Simulation summary

triclinic O32Se7Te8Zr in No. 1, no spin / r²SCANh / E_f -1.05 eV/atom
tetragonal Mg2N4SiSn in No. 121 / HSE06 / E_f -0.73 eV/atom